Calculated properties

Q: What does hybrid DFT (HSE06) give for Ag substituting for Mg in Mg4CuGa (I422) (1 in 16) (remark: doubtful: it includes the strain energy of another functional's geometry)?
A: The substitution energy is 0.0 eV.